the gas-phase formation of Al(OH)3 and HCl from Al(OH)2Cl and H2O by protonolysis was studied in collision-limit rate theory on r²SCAN-D4//ωB97X-D3(BJ) (remark: the same calculation in ωB97M-V missed its lab check on rates; no saddle was found, and the real rate may be far lower), where its log10 of an upper bound on the rate constant in cm³ molecule⁻¹ s⁻¹ (100 °C, high-pressure limit) equals -13.2, its log10 of an upper bound on the rate constant in cm³ molecule⁻¹ s⁻¹ (200 °C, high-pressure limit) equals -12.5, its log10 of an upper bound on the rate constant in cm³ molecule⁻¹ s⁻¹ (300 °C, high-pressure limit) equals -12.0 and its log10 of an upper bound on the rate constant in cm³ molecule⁻¹ s⁻¹ (400 °C, high-pressure limit) equals -11.7.
the ligand-exchange pathway from Si(OCH3)4 + AlCl3 to SiCl(OCH3)3 + Al(CH3O)Cl2 in the gas phase was studied in collision-limit rate theory on CCSD(T)//ωB97X-D3(BJ) (remark: not checked against measurements; no saddle was found, and the real rate may be far lower; the pair may be trapped as a complex), where its log10 of an upper bound on the rate constant in cm³ molecule⁻¹ s⁻¹ (100 °C, high-pressure limit) equals -12.5, its log10 of an upper bound on the rate constant in cm³ molecule⁻¹ s⁻¹ (200 °C, high-pressure limit) equals -11.6, its log10 of an upper bound on the rate constant in cm³ molecule⁻¹ s⁻¹ (300 °C, high-pressure limit) equals -11.0 and its log10 of an upper bound on the rate constant in cm³ molecule⁻¹ s⁻¹ (400 °C, high-pressure limit) equals -10.6.
Within collision-limit rate theory on r²SCAN-D4//ωB97X-D3(BJ), the ligand-exchange pathway from ScBr3 + BCl3 to ScBr2Cl + BBrCl2 in the gas phase (remark: not checked against measurements; no saddle was found, and the real rate may be far lower) is found to have a log10 of an upper bound on the rate constant in cm³ molecule⁻¹ s⁻¹ (100 °C, high-pressure limit) of -10.4, a log10 of an upper bound on the rate constant in cm³ molecule⁻¹ s⁻¹ (200 °C, high-pressure limit) of -10.0, a log10 of an upper bound on the rate constant in cm³ molecule⁻¹ s⁻¹ (300 °C, high-pressure limit) of -9.8 and a log10 of an upper bound on the rate constant in cm³ molecule⁻¹ s⁻¹ (400 °C, high-pressure limit) of -9.7.
the abstraction reaction MoO2Br2 + GeH3 → MoO2Br + GeH3Br in the gas phase was studied in collision-limit rate theory on CCSD(T)//ωB97X-D3(BJ) (remark: not checked against measurements; no saddle was found, and the real rate may be far lower), where its log10 of an upper bound on the rate constant in cm³ molecule⁻¹ s⁻¹ (100 °C, high-pressure limit) equals -9.6, its log10 of an upper bound on the rate constant in cm³ molecule⁻¹ s⁻¹ (200 °C, high-pressure limit) equals -9.5, its log10 of an upper bound on the rate constant in cm³ molecule⁻¹ s⁻¹ (300 °C, high-pressure limit) equals -9.5 and its log10 of an upper bound on the rate constant in cm³ molecule⁻¹ s⁻¹ (400 °C, high-pressure limit) equals -9.5.
the gas-phase oxidative addition Pt(CH3)2(CO) + SiH2Cl2 → PtH(SiHCl2)(CH3)2(CO) was studied in collision-limit rate theory on PW6B95-D3(BJ)//ωB97X-D3(BJ) (remark: the same calculation in ωB97M-V missed its lab check on rates; no saddle was found, and the real rate may be far lower; may be far slower at low pressure; the bond is only partly broken in the product), where its log10 of an upper bound on the rate constant in cm³ molecule⁻¹ s⁻¹ (100 °C, high-pressure limit) equals -9.6, its log10 of an upper bound on the rate constant in cm³ molecule⁻¹ s⁻¹ (200 °C, high-pressure limit) equals -9.5, its log10 of an upper bound on the rate constant in cm³ molecule⁻¹ s⁻¹ (300 °C, high-pressure limit) equals -9.5 and its log10 of an upper bound on the rate constant in cm³ molecule⁻¹ s⁻¹ (400 °C, high-pressure limit) equals -9.6.
Within collision-limit rate theory on PW6B95-D3(BJ)//ωB97X-D3(BJ), the gas-phase oxidative addition Ru(acac)2(CO) + SiH2Cl2 → RuH(SiHCl2)(acac)2(CO) (acac: acetylacetonate) (remark: the same calculation in ωB97M-V missed its lab check on rates; no saddle was found, and the real rate may be far lower; may be far slower at low pressure; a second search found a slower path, over a saddle; the bond is only partly broken in the product) is found to have a log10 of an upper bound on the rate constant in cm³ molecule⁻¹ s⁻¹ (100 °C, high-pressure limit) of -9.6, a log10 of an upper bound on the rate constant in cm³ molecule⁻¹ s⁻¹ (200 °C, high-pressure limit) of -9.5, a log10 of an upper bound on the rate constant in cm³ molecule⁻¹ s⁻¹ (300 °C, high-pressure limit) of -9.5 and a log10 of an upper bound on the rate constant in cm³ molecule⁻¹ s⁻¹ (400 °C, high-pressure limit) of -9.7.
Within collision-limit rate theory on CCSD(T)//ωB97X-D3(BJ), the gas-phase protolysis Sc(NH2)2Cl + NH3 → Sc(NH2)3 + HCl (remark: the same calculation in ωB97M-V missed its lab check on rates; no saddle was found, and the real rate may be far lower; the pair may be trapped as a complex) is found to have a log10 of an upper bound on the rate constant in cm³ molecule⁻¹ s⁻¹ (100 °C, high-pressure limit) of -26.6, a log10 of an upper bound on the rate constant in cm³ molecule⁻¹ s⁻¹ (200 °C, high-pressure limit) of -22.9, a log10 of an upper bound on the rate constant in cm³ molecule⁻¹ s⁻¹ (300 °C, high-pressure limit) of -20.5 and a log10 of an upper bound on the rate constant in cm³ molecule⁻¹ s⁻¹ (400 °C, high-pressure limit) of -18.8.
the gas-phase ligand exchange Ni(CH2CHCH2)Cp + Ga(CH3)3 → Ni(CH3)Cp + Ga(CH2CHCH2)(CH3)2 was studied in collision-limit rate theory on CCSD(T)//ωB97X-D3(BJ) (remark: not checked against measurements; no saddle was found, and the real rate may be far lower; a large T1 diagnostic; part of the path wasn't followed, so the barrier may be higher; one step's saddle wasn't found in DFT; needs a change of spin, so may be far slower), where its log10 of an upper bound on the rate constant in cm³ molecule⁻¹ s⁻¹ (100 °C, singlet path, high-pressure limit) equals -30.5, its log10 of an upper bound on the rate constant in cm³ molecule⁻¹ s⁻¹ (200 °C, singlet path, high-pressure limit) equals -25.5, its log10 of an upper bound on the rate constant in cm³ molecule⁻¹ s⁻¹ (300 °C, singlet path, high-pressure limit) equals -22.3 and its log10 of an upper bound on the rate constant in cm³ molecule⁻¹ s⁻¹ (400 °C, singlet path, high-pressure limit) equals -20.0.
the ligand-exchange pathway from TiH2Cl2 + BH3 to TiH3Cl + BH2Cl in the gas phase was studied in collision-limit rate theory on ωB97M-V//ωB97X-D3(BJ) (remark: not checked against measurements; no saddle was found, and the real rate may be far lower; the pair may be trapped as a complex), where its log10 of an upper bound on the rate constant in cm³ molecule⁻¹ s⁻¹ (100 °C, high-pressure limit) equals -23.4, its log10 of an upper bound on the rate constant in cm³ molecule⁻¹ s⁻¹ (200 °C, high-pressure limit) equals -20.2, its log10 of an upper bound on the rate constant in cm³ molecule⁻¹ s⁻¹ (300 °C, high-pressure limit) equals -18.2 and its log10 of an upper bound on the rate constant in cm³ molecule⁻¹ s⁻¹ (400 °C, high-pressure limit) equals -16.8.
Within collision-limit rate theory on ωB97M-V//ωB97X-D3(BJ), the gas-phase formation of HfH4 and CH3OH from HfH3(CH3O) and H2 by protonolysis (remark: this method missed its lab check on rates; no saddle was found, and the real rate may be far lower) is found to have a log10 of an upper bound on the rate constant in cm³ molecule⁻¹ s⁻¹ (100 °C, high-pressure limit) of -38.3, a log10 of an upper bound on the rate constant in cm³ molecule⁻¹ s⁻¹ (200 °C, high-pressure limit) of -31.9, a log10 of an upper bound on the rate constant in cm³ molecule⁻¹ s⁻¹ (300 °C, high-pressure limit) of -27.8 and a log10 of an upper bound on the rate constant in cm³ molecule⁻¹ s⁻¹ (400 °C, high-pressure limit) of -24.8.
the gas-phase formation of Zr(OH)3F and HF from Zr(OH)2F2 and H2O by protonolysis was studied in collision-limit rate theory on PW6B95-D3(BJ)//ωB97X-D3(BJ) (remark: the same calculation in ωB97M-V missed its lab check on rates; no saddle was found, and the real rate may be far lower), where its log10 of an upper bound on the rate constant in cm³ molecule⁻¹ s⁻¹ (100 °C, high-pressure limit) equals -16.3, its log10 of an upper bound on the rate constant in cm³ molecule⁻¹ s⁻¹ (200 °C, high-pressure limit) equals -14.7, its log10 of an upper bound on the rate constant in cm³ molecule⁻¹ s⁻¹ (300 °C, high-pressure limit) equals -13.7 and its log10 of an upper bound on the rate constant in cm³ molecule⁻¹ s⁻¹ (400 °C, high-pressure limit) equals -12.9.
Within collision-limit rate theory on CCSD(T)//ωB97X-D3(BJ), the ligand-exchange pathway from YCl3 + Zn(C2H5)2 to Y(C2H5)Cl2 + Zn(C2H5)Cl in the gas phase (remark: not checked against measurements; no saddle was found, and the real rate may be far lower) is found to have a log10 of an upper bound on the rate constant in cm³ molecule⁻¹ s⁻¹ (100 °C, high-pressure limit) of -18.2, a log10 of an upper bound on the rate constant in cm³ molecule⁻¹ s⁻¹ (200 °C, high-pressure limit) of -16.2, a log10 of an upper bound on the rate constant in cm³ molecule⁻¹ s⁻¹ (300 °C, high-pressure limit) of -14.9 and a log10 of an upper bound on the rate constant in cm³ molecule⁻¹ s⁻¹ (400 °C, high-pressure limit) of -14.0.
the gas-phase ligand exchange WH3(O)Cl + AlH3 → WH4(O) + AlH2Cl was studied in collision-limit rate theory on PBE0-D3(BJ)//ωB97X-D3(BJ) (remark: not checked against measurements; no saddle was found, and the real rate may be far lower; the pair may be trapped as a complex), where its log10 of an upper bound on the rate constant in cm³ molecule⁻¹ s⁻¹ (100 °C, high-pressure limit) equals -13.3, its log10 of an upper bound on the rate constant in cm³ molecule⁻¹ s⁻¹ (200 °C, high-pressure limit) equals -12.2, its log10 of an upper bound on the rate constant in cm³ molecule⁻¹ s⁻¹ (300 °C, high-pressure limit) equals -11.5 and its log10 of an upper bound on the rate constant in cm³ molecule⁻¹ s⁻¹ (400 °C, high-pressure limit) equals -11.1.
Within collision-limit rate theory on PBE0-D3(BJ)//ωB97X-D3(BJ), the gas-phase protolysis Rh(Me-amd)(CO)2 + HBr → RhBr(CO)2 + HMe-amd (HMe-amd: N,N'-dimethylacetamidine, Me-amd: N,N'-dimethylacetamidinate) (remark: the same calculation in ωB97M-V missed its lab check on rates; no saddle was found, and the real rate may be far lower; the pair may be trapped as a complex) is found to have a log10 of an upper bound on the rate constant in cm³ molecule⁻¹ s⁻¹ (100 °C, high-pressure limit) of -10.5, a log10 of an upper bound on the rate constant in cm³ molecule⁻¹ s⁻¹ (200 °C, high-pressure limit) of -9.8, a log10 of an upper bound on the rate constant in cm³ molecule⁻¹ s⁻¹ (300 °C, high-pressure limit) of -9.6 and a log10 of an upper bound on the rate constant in cm³ molecule⁻¹ s⁻¹ (400 °C, high-pressure limit) of -9.5.
CuI(g) + (CH3)3CNH2(g) → Cu((CH3)3CNH)(g) + HI(g) was studied in collision-limit rate theory on r²SCAN-D4//ωB97X-D3(BJ) (remark: the same calculation in ωB97M-V missed its lab check on rates; no saddle was found, and the real rate may be far lower; the pair may be trapped as a complex), where its log10 of an upper bound on the rate constant in cm³ molecule⁻¹ s⁻¹ (100 °C, high-pressure limit) equals -32.2, its log10 of an upper bound on the rate constant in cm³ molecule⁻¹ s⁻¹ (200 °C, high-pressure limit) equals -27.4, its log10 of an upper bound on the rate constant in cm³ molecule⁻¹ s⁻¹ (300 °C, high-pressure limit) equals -24.3 and its log10 of an upper bound on the rate constant in cm³ molecule⁻¹ s⁻¹ (400 °C, high-pressure limit) equals -22.1.